First-principles data

BaZrN2 (space group P4/nmm) was studied in r2SCANh, where its net magnetic moment μ equals 0.00 μB/atom.
Within PBE0, Cs2RbPb4CuF12 (space group C2/m) is found to have a net magnetic moment μ of 0.00 μB/atom.
Within r2SCAN+rVV10, orthorhombic K1 S5 Y3 (space group Cmcm) is found to have a net magnetic moment μ of 0.00 μB/atom.
orthorhombic Al2 Ga8 Mg3 P16 Sn3 (space group Pmn21) was studied in DFT (r2SCAN), where its net magnetic moment μ equals 0.00 μB/atom.
Within DFT (r2SCAN), Fe5Ga2B2 (space group Cmce) is found to have a net magnetic moment μ of 0.00 μB/atom.
Within DFT (r2SCAN), trigonal Bi2 Hg1 Ir9 Sn8 (space group P-3m1) is found to have a net magnetic moment μ of 0.00 μB/atom.
scheelite-type BaMoO4 was studied in r2SCANh, where its net magnetic moment μ equals 0.00 μB/atom.
monoclinic Be4 N4 Ti1 (space group P2/c) was studied in DFT (r2SCAN), where its net magnetic moment μ equals 0.00 μB/atom.
tetragonal Ga3 Ge4 Ru4 (space group P-4c2) was studied in DFT (r2SCAN) (remark: the magnetic order is undecided), where its net magnetic moment μ equals 0.02 μB/atom.
triclinic Be3 H4 Te5 Zn4 (space group P1) was studied in r2SCAN+rVV10, where its net magnetic moment μ equals 0.00 μB/atom.
La2ScZr4S10 (space group C2/m) was studied in DFT (r2SCAN), where its net magnetic moment μ equals 0.00 μB/atom.
triclinic Al3 Ba1 Cu1 N4 (space group P-1) was studied in hybrid DFT (HSE06), where its net magnetic moment μ equals 0.00 μB/atom.